First-principles data

- HfTiAg2Ge4 in P4mm, No. 99: r2SCAN interband imaginary permittivity ε″ at 3 eV 16, interband imaginary permittivity ε″ at 5 eV 10
- Ni3Mo2O8(TeO3) in C2/m, No. 12: HSE06 calculated bandgap 3.85 eV
- FeSbO2Br in P21, No. 4: r2SCAN+U+rVV10 n(O 2p) per atom summed over filled states 5.1, DOS-weighted average of E − E_VBM over occupied O 2p states -4.40 eV, n(Br 4p) per atom summed over filled states 5.6, DOS-weighted average of E − E_VBM over occupied Br 4p states -2.83 eV
- SrUCl6 in R-3, No. 148: r2SCAN+U magnitude of the U spin magnetic moment with spin-orbit coupling 1.78 μ_B, total m_s (with SOC) 1.90 μB per formula unit
- Mg4NiRh in I422, No. 97: r2SCAN spectral width of the hyperbolic regime 0.00 eV, average interband contribution to Im(ε) in the 800–2500 nm range 20
- Hf2ZrIn in P4/mmm: r2SCAN average Bader volume per Hf atom 20.6 Å³, average Bader volume per Zr atom 18.9 Å³, average Bader volume per In atom 26.9 Å³
- Na2HgF4 in I41/amd, No. 141: HSE06 calculated bandgap 4.11 eV
- In4SbAs3 in P-43m, No. 215: r2SCAN+rVV10 shear elastic modulus 26.3 GPa, Young's modulus 68.1 GPa, Poisson's ratio 0.30, calculated density 5.63 g/cm3, bulk modulus B 55.6 GPa, universal elastic anisotropy (A_U) 0.63